Calculated properties

Si2N2O (disilicon dinitride oxide) (space group Cmc21, orthorhombic), chlorine interstitial defect, in the most stable geometry along its diffusion pathway | DD-r²SCAN (remark: not checked against measurements) | min eig(Pij), elastic dipole tensor, q = -1, EF − E_VBM = 0 (positive for expansion) 12.4 eV | intermediate principal double-force moment of the defect (elastic dipole, positive = expansive), charge -1, Fermi level at the top of the valence band 15.6 eV | P1 in the -1 charge state for EF = Ev (elastic dipole principal values ordered P1 ≥ P2 ≥ P3, positive for dilatation of the crystal) 16.2 eV
diamond cubic Si (space group Fd-3m), Ga on Si's site next to interstitial Co, in its lowest form at each charge | DD-r²SCAN | P_min (q = 0), lowest principal value of the elastic dipole tensor Pij (P > 0 for expansion) 3.0 eV | P2 (q = 0), elastic dipole tensor eigenvalue with P1 ≤ P2 ≤ P3 (positive for expansion) 3.0 eV | largest principal value of the elastic dipole tensor in charge state 0 (positive for lattice expansion) 4.2 eV
C (space group Fd-3m), Ge on C's site next to O on C's site, in its lowest form at each charge | DFT-r2SCAN | min eig(Pij), elastic dipole tensor, q = +1, EF − E_VBM = 0 (positive for expansion) 22.8 eV | intermediate principal double-force moment of the defect (elastic dipole, positive = expansive), charge +1, Fermi level at the top of the valence band 33.7 eV | P1 in the +1 charge state for EF = Ev (elastic dipole principal values ordered P1 ≥ P2 ≥ P3, positive for dilatation of the crystal) 54.6 eV
theta-Al2O3 (space group C2/m), Ge on Al's site next to a vacancy of Al, in the lowest form on its migration path | DFT-r2SCAN (remark: not checked against measurements) | min eig(Pij), elastic dipole tensor, q = -2, EF − E_VBM = 0 (positive for expansion) -11.2 eV | intermediate principal double-force moment of the defect (elastic dipole, positive = expansive), charge -2, Fermi level at the top of the valence band 7.9 eV | P1 in the -2 charge state for EF = Ev (elastic dipole principal values ordered P1 ≥ P2 ≥ P3, positive for dilatation of the crystal) 8.6 eV
β-Si3N4 (space group P63/m), interstitial O, in its lowest form at each charge | DFT-r2SCAN (remark: not checked against measurements) | P_min (q = 0), lowest principal value of the elastic dipole tensor Pij (P > 0 for expansion) -1.4 eV | P2 (q = 0), elastic dipole tensor eigenvalue with P1 ≤ P2 ≤ P3 (positive for expansion) 5.8 eV | largest principal value of the elastic dipole tensor in charge state 0 (positive for lattice expansion) 8.1 eV
monoclinic HfO2 (space group P21/c), S on O's site next to a vacancy of O, in the lowest form on its migration path | DFT-r2SCAN (remark: a rival form or path lies close; not checked against measurements) | min eig(Pij), elastic dipole tensor, q = +2, EF − E_VBM = 0 (positive for expansion) 5.8 eV | intermediate principal double-force moment of the defect (elastic dipole, positive = expansive), charge +2, Fermi level at the top of the valence band 12.6 eV | P1 in the +2 charge state for EF = Ev (elastic dipole principal values ordered P1 ≥ P2 ≥ P3, positive for dilatation of the crystal) 16.3 eV
c-boron nitride, oxygen interstitial defect, in the most stable geometry along its diffusion pathway | DFT-HSE06 (remark: not checked against measurements) | P_min (q = 0), lowest principal value of the elastic dipole tensor Pij (P > 0 for expansion) 15.5 eV | P2 (q = 0), elastic dipole tensor eigenvalue with P1 ≤ P2 ≤ P3 (positive for expansion) 15.5 eV | largest principal value of the elastic dipole tensor in charge state 0 (positive for lattice expansion) 44.7 eV
c-indium(III) oxide, defect pair of substitutional titanium on the indium site and an indium vacancy, lowest-energy structure taken separately for each charge | DD-r²SCAN (remark: not checked against measurements) | min eig(Pij), elastic dipole tensor, q = -2, EF − E_VBM = 0 (positive for expansion) -5.8 eV | intermediate principal double-force moment of the defect (elastic dipole, positive = expansive), charge -2, Fermi level at the top of the valence band -1.5 eV | P1 in the -2 charge state for EF = Ev (elastic dipole principal values ordered P1 ≥ P2 ≥ P3, positive for dilatation of the crystal) 2.5 eV
diamond-cubic germanium (space group Fd-3m, cubic), defect pair of a substitutional carbon atom and a hydrogen interstitial defect, lowest-energy structure taken separately for each charge | DFT-HSE06 | P_min (q = 0), lowest principal value of the elastic dipole tensor Pij (P > 0 for expansion) -10.0 eV | P2 (q = 0), elastic dipole tensor eigenvalue with P1 ≤ P2 ≤ P3 (positive for expansion) -10.0 eV | largest principal value of the elastic dipole tensor in charge state 0 (positive for lattice expansion) 5.6 eV
monoclinic gallium(III) oxide, defect pair of substitutional lithium on the gallium site and a hydrogen interstitial defect, lowest-energy structure taken separately for each charge | DFT-r2SCAN (remark: the supercell may bias an open shell's anisotropy; not checked against measurements) | P_min (q = 0), lowest principal value of the elastic dipole tensor Pij (P > 0 for expansion) -2.6 eV | P2 (q = 0), elastic dipole tensor eigenvalue with P1 ≤ P2 ≤ P3 (positive for expansion) 2.3 eV | largest principal value of the elastic dipole tensor in charge state 0 (positive for lattice expansion) 6.5 eV
α-titanium (space group P63/mmc, hexagonal), substitutional antimony atom | DFT-PBEsol (remark: this method missed its lab check) | minimum principal component of the elastic dipole tensor (positive = expansive) 1.5 eV | P2, elastic dipole tensor eigenvalue with P1 ≤ P2 ≤ P3 (positive for expansion) 1.5 eV | largest principal value of the elastic dipole tensor (positive for lattice expansion) 3.6 eV
alpha-quartz silicon dioxide (space group P3221, trigonal), defect pair of substitutional fluorine on the oxygen site and a fluorine interstitial defect, lowest-energy structure taken separately for each charge | DD-r²SCAN (remark: not checked against measurements) | P_min (q = 0), lowest principal value of the elastic dipole tensor Pij (P > 0 for expansion) 2.8 eV | P2 (q = 0), elastic dipole tensor eigenvalue with P1 ≤ P2 ≤ P3 (positive for expansion) 7.9 eV | largest principal value of the elastic dipole tensor in charge state 0 (positive for lattice expansion) 11.2 eV
3C-silicon carbide (space group F-43m, cubic), defect pair of substitutional boron on the silicon site and substitutional oxygen on the carbon site, lowest-energy structure taken separately for each charge | DFT-r2SCAN (remark: not checked against measurements) | min eig(Pij), elastic dipole tensor, q = +1, EF − E_VBM = 0 (positive for expansion) -15.6 eV | intermediate principal double-force moment of the defect (elastic dipole, positive = expansive), charge +1, Fermi level at the top of the valence band -15.6 eV | P1 in the +1 charge state for EF = Ev (elastic dipole principal values ordered P1 ≥ P2 ≥ P3, positive for dilatation of the crystal) 3.6 eV
wurtzite zinc(II) oxide (space group P63mc, hexagonal), substitutional nickel on the zinc site, lowest-energy structure taken separately for each charge | DD-r²SCAN (remark: not checked against measurements) | min eig(Pij), elastic dipole tensor, q = +1, EF − E_VBM = 0 (positive for expansion) -0.3 eV | intermediate principal double-force moment of the defect (elastic dipole, positive = expansive), charge +1, Fermi level at the top of the valence band 0.7 eV | P1 in the +1 charge state for EF = Ev (elastic dipole principal values ordered P1 ≥ P2 ≥ P3, positive for dilatation of the crystal) 0.7 eV
InGaZnO4 (IGZO) (space group P2/m, monoclinic), defect pair of a gallium-on-zinc antisite and a zinc-on-gallium antisite, ordered-cation model, ground-state structure for each q | DFT-HSE06 (remark: not checked against measurements) | P_min (q = 0), lowest principal value of the elastic dipole tensor Pij (P > 0 for expansion) -1.4 eV | P2 (q = 0), elastic dipole tensor eigenvalue with P1 ≤ P2 ≤ P3 (positive for expansion) 0.9 eV | largest principal value of the elastic dipole tensor in charge state 0 (positive for lattice expansion) 1.5 eV
zinc-blende GeSi (space group F-43m, cubic), substitutional copper on the silicon site, chemically ordered alloy, most stable configuration at every charge state | DD-r²SCAN (remark: not checked against measurements) | min eig(Pij), elastic dipole tensor, q = -2, EF − E_VBM = 0 (positive for expansion) -4.7 eV | intermediate principal double-force moment of the defect (elastic dipole, positive = expansive), charge -2, Fermi level at the top of the valence band 1.6 eV | P1 in the -2 charge state for EF = Ev (elastic dipole principal values ordered P1 ≥ P2 ≥ P3, positive for dilatation of the crystal) 1.6 eV